## rhombohedral Mg$_{3}$Sn(CO$_{3}$)$_{4}$ (space group No. 155)
r2SCAN results
field gradient Vzz (Mg): 0.38 ×10²¹ V/m²
field gradient's asymmetry (Mg): 0.13
quadrupole coupling size (Mg): 1.83 MHz
highest NQR line (Mg): 0.547 MHz
field gradient Vzz (Sn): -4.18 ×10²¹ V/m²
field gradient's asymmetry (Sn): 0.00

## orthorhombic HfTiCu$_{4}$ (space group No. 65)
r2SCAN results
field gradient Vzz (Hf): 6.98 ×10²¹ V/m²
field gradient's asymmetry (Hf): 0.19
quadrupole coupling size (Hf): 568 MHz
highest NQR line (Hf): 121 MHz
field gradient Vzz (Ti): 3.47 ×10²¹ V/m²
field gradient's asymmetry (Ti): 0.19